First-principles data

silicon, substitutional In impurity complexed with a substitutional Sn impurity, charge 0, spin 1/2, about C3v symmetry, nucleus: Si with 4 Si at 2.35 to 2.36 Å, 3.76 Å from the atom with the most spin, mean of 3 alike
functional: PBEsol on HSE06 geometries
remark: the isotropic part lacks core polarization
isotropic ²⁹Si hyperfine coupling a: -8.29 MHz
axial ²⁹Si hyperfine coupling b (A∥ = a + 2b): -3.68 MHz